First-principles data

Calculations on IrKS2 (R3m, no. 160) (+3% uniaxial strain along [0001], other dimensions held) with GGA-PBEsol yield a calculated band gap of 1.09 eV.
Calculations on C2HfMoW (R3m, no. 160) (on the lattice of HfTiWC2) with GGA-PBEsol yield a calculated band gap of 0.00 eV.
With HSE, we obtain for spinel nickel orthogermanate (+2% biaxial strain in the (001) plane, other dimensions held) a calculated band gap of 3.57 eV.
Calculations on Cs4AuCuAs2 (C2/m) (+1.5% uniaxial strain along [100]) with r²SCAN yield a calculated band gap of 1.12 eV.
Calculations on Mo3Nb4W2 (P-3m1, no. 164) with r²SCAN yield a calculated band gap of 0.00 eV.
Calculations on alpha-NaFeO2-type HfN2Sr (R-3m, no. 166) (+1% biaxial strain in the (0001) plane) with HSEsol yield a calculated band gap of 1.15 eV.
Calculations on AsB4PSb2 (R3m, no. 160) with GGA-PBEsol yield a calculated band gap of 0.43 eV.
With HSE, we obtain for Ag5Cu3 (P4/mmm, no. 123) (-0.75% uniaxial strain along [110]) a calculated band gap of 0.00 eV.
Calculations on As2Ga5P2Sb (R3m, no. 160) (+1% biaxial strain in the (10-10) plane, other dimensions held) with PBEsol0+SOC yield a calculated band gap of 0.88 eV.
With mBEEF, we obtain for Pb3S4Se2Sn3 (P3m1, no. 156) (remark: doubtful: the gap is so narrow that the bands may be crossed or inverted) a calculated band gap of 0.05 eV.
With r²SCAN, we obtain for AlF6Ga (R-3, no. 148) a calculated band gap of 7.41 eV.
With HSE, we obtain for GaInLi2Se4 (I-4, no. 82) (at 1.5 GPa) a calculated band gap of 2.96 eV.